First-principles data

| formula | space group | method | result |
|---|---|---|---|
| Hg3 Se2 Te1 | P31m | PET-OMAD-S (machine-learned potential) | GH 12.04 GPa; Young's modulus (Voigt–Reuss–Hill average) 33.18 GPa; C11 61.59 GPa; C12 40.10 GPa; C13 32.47 GPa; C33 74.74 GPa |
| Al1 As1 In3 P3 | Pmm2 | DFT (PBEsol) | GH 33.67 GPa; Young's modulus (Voigt–Reuss–Hill average) 86.75 GPa; Poisson's ratio from the Hill-averaged bulk and shear moduli 0.288; empirically predicted hardness HV 5.084 GPa; isotropic aggregate VP 4.997 km s⁻¹ |